r2SCAN gives Ru substituting for Si at the coincidence interface of tetragonal WSi2(110) with Si-terminated 3C-SiC(111) (most energetically favourable site, 1 impurity atom per 0.71 nm², cell matching 4:9, misorientation 0.2°, strain on SiC -1.7%/-2.5%) (remark: an idealized interface, with no sites tried inside the SiC) a distance from the Ru solute to the nearest Si atom of 2.34 angstrom, a distance from the Ru solute to the nearest W atom of 2.47 angstrom, a Bader charge on the Ru solute atom of -0.74 e, a Hirshfeld magnetic moment on the Ru solute atom of 0.00 μ_B and a Voronoi cell volume of the Ru solute of 14.8 Å³.